DFT results

Ti8Al4CN3 in P2/m, ε_biax = +2% in the (001) plane; PBE; energy relative to the unstrained cell 9.887 meV/atom; mean in-plane stress, positive in tension 5.742 GPa
MgI2 in R-3m, -0.8% biaxial strain in the (0001) plane; PBE+D3(BJ); energy relative to the unstrained cell 0.902 meV/atom; mean in-plane stress, positive in tension -0.495 GPa
In2Ga2As3P in P3m1, ε_biax = +2% in the (10-10) plane; PBE; energy relative to the unstrained cell 7.180 meV/atom; mean in-plane stress, positive in tension 2.191 GPa
Bi2Sb4Se2Te7 in C2/m, +2.4% [010] uniaxial strain, lateral dimensions fixed; PBE+D3(BJ); energy relative to the unstrained cell 4.030 meV/atom; uniaxial stress, positive in tension 1.818 GPa
La2Sc2SnSi in I4mm, ε_biax = +1% in the (001) plane; MACE-MPA-0 (machine-learned potential); energy relative to the unstrained cell 1.710 meV/atom; mean in-plane stress, positive in tension 0.990 GPa
SnSi3O8 in Cmmm, ε_[100] = -1.2%, uniaxial; SCAN; energy relative to the unstrained cell 2.244 meV/atom; uniaxial stress, positive in tension -6.360 GPa
Pb5SiC2 in P3m1, ε_biax = +0.75% in the (0001) plane; SevenNet-0 (machine-learned potential); energy relative to the unstrained cell 0.713 meV/atom; mean in-plane stress, positive in tension 0.620 GPa
CdMnS2 in Cm, ε_[010] = -2.4%, uniaxial; PET-OMat-S (machine-learned potential); energy relative to the unstrained cell 1.978 meV/atom; uniaxial stress, positive in tension -1.127 GPa